First-principles data

formula & symmetry & case & theory & remark & result \\
\hline
m-HfO$_2$ (-101) slab in vacuum (P21/c, 8 cation layers) & - & 2 H$_2$O adsorbed on each surface per 35 Å² cell & LDA on r2SCAN+rVV10 geometries & the same calculation in r2SCAN+rVV10 missed its lab check & surface energy γ (mean of both faces, relative to the crystal and free H2O at 0 K) -0.04 J/m^2; E$_{ads}$ per H$_2$O on the clean slab (negative if exothermic) -1.894 eV \\
HF-mediated splitting of the Ti–O bond in the Ti(OH)$_3$-OSi(OH)$_3$ cluster model of titanium silicate in aqueous media & - & 3 additional explicit water molecules, 1 M etchant, pathway in which the metal first binds the incoming group & ωB97M-V/SMD//B3LYP-D4 & this method missed its lab check; the change with temperature is unreliable; the metal has fewer neighbors than in many solids, so may react far more easily than its film; the metal may hold too few waters; ωB97M-V's barriers on metals are below measured ones; forms with a further bridge, which can be much lower, were left out & effective activation Gibbs energy at 80 °C (maximum rise above the lowest preceding minimum, reactants included) 35.8 kJ mol⁻¹; log10 k (Eyring, per bond, k in s⁻¹, 80 °C, 1 M etchant) 7.6 \\
an isolated pair of neutral V and Ga atoms & - & lowest electronic state found, positive if the Ga end is positive & scalar-relativistic r2SCAN & - & electric dipole moment at an internuclear distance of 2 Å -1.57 D; electric dipole moment at an internuclear distance of 2.2 Å -1.84 D \\
aqueous cleavage of the Si-Cl bond of Si(OSiH3)2(OH)-Cl (a cluster model of SiO2 with leftover Cl) by water & - & associative reaction in pure water with 3 more waters included explicitly & ωB97M-V/SMD//B3LYP-D4 & this method missed its lab check & Gibbs free energy of the reactant complex relative to the separated reactants at 25 °C 13.2 kJ mol⁻¹; free energy of the Si–O bond-forming transition state TS1 relative to the isolated reactants at 25 °C 41.9 kJ mol⁻¹; ΔG(INT) vs. separated reactants (adduct, 25 °C) 26.7 kJ mol⁻¹; relative Gibbs energy of TS2 at 25 °C (Si-Cl cleavage and 2 H transfers, separated reactants set to zero) 28.3 kJ mol⁻¹; relative free energy of the product complex (PC) at 25 °C, with the sum of the isolated reactants set to zero -21.7 kJ mol⁻¹ \\
Ru(0001) with O adatoms occupying 25% of the hcp hollow sites in a (2×2) array & - & reaction BuSH → SBu* + H* (by S-H scission, on the surface's metal atoms; BuSH = butanethiol), in-plane cell area 1.01 nm² & r2SCAN+rVV10 & - & d$_{TS}$(S–H) of the bond cleaved in the reaction 1.69 Å; lower limit of the transition-state imaginary frequency 748 cm^-1; zero-point energy correction to the transition-state energy relative to the separated reactants -0.13 eV \\
TiN & Fm-3m, no. 225 & titanium vacancy diffusion, self-diffusion, element-rich limits from the pure elements or the onset of spontaneous vacancy formation, other compounds neglected & RPBE on r2SCAN geometries & the same calculation in r2SCAN missed its lab check; diffusion in real samples may be far faster & activation energy of diffusion with equilibrium vacancies, Ti-rich 5.29 eV; activation energy of diffusion with equilibrium vacancies, N-rich 3.53 eV \\
gas-phase ion-pair formation e⁻ + HfCl3(StBu) → HfCl3⁻ + StBu⁺ (rearranged) + e⁻ & - & - & ωB97M-V//ωB97X-D3(BJ) & not checked against measurements & thermochemical threshold at 0 K 8.92 eV \\
Li2Si & R-3m & r2SCAN structure & r2SCAN & - & ballistic conductance per unit area across the (0001) plane 0.190 ×10¹⁵ S/m²; ballistic conductance per unit area across the (10-10) plane 0.389 ×10¹⁵ S/m²; ballistic conductance per unit area across the (11-20) plane 0.383 ×10¹⁵ S/m²; ballistic conductance per unit area across the (10-11) plane 0.383 ×10¹⁵ S/m² \\
orthorhombic GeSe & - & oxygen-on-selenium substitution & r2SCAN+rVV10 with HSE06 band edges & a charge may not be stable & (0/-2) thermodynamic transition level above the valence band edge 1.34 eV; (0/-2) thermodynamic transition level below the conduction band edge 0.02 eV \\
monoclinic Ga$_2$O$_3$ & - & arsenic-on-oxygen substitution, O site in a shell of 3 Ga, mean radius 1.87 Å, charge states +1 and 0 with net moments of 0 μB and 1 μB respectively, the 0 state being metastable & DD-r2SCAN & one charge is never the lowest (negative U); the host also self-traps holes; from an extrapolated curve; such barriers missed their lab check, and real ones can be far lower & E$_b$ (Marcus), hole capture, q = 0 0.78 eV \\
the gas-phase dissociation Mo(CO)2(PH3) → Mo(CO)2 + PH3 & - & - & B2GP-PLYP-D3(BJ)//ωB97X-D3(BJ) & not checked against measurements; a ground state's spin is unsure & bond dissociation energy at 0 K 2.19 eV \\
pristine RuAl(110) & - & F atom (bonded to Mo, and to Ru of the surface) of intact adsorbed MoF6, surface coverage 1.00 nm⁻² & r2SCAN+rVV10 & partly dissociated, with a bond stretched by over 18%; at best metastable, as a reacted form is lower & d(F–Mo) 1.93 Å; bond length between adsorbate F and surface Ru 2.25 Å; z − z(top heavy atom of the adsorbate-free surface) 2.2 Å \\